DFT results

* F6Na2Sn [P-31m], on the lattice of Na2TiF6: HSE06 computed band gap E_g 7.91 eV
* CuRuZr4 [Cmmm], +0.5% biaxial strain in the (100) plane: r²SCAN computed band gap E_g 0.00 eV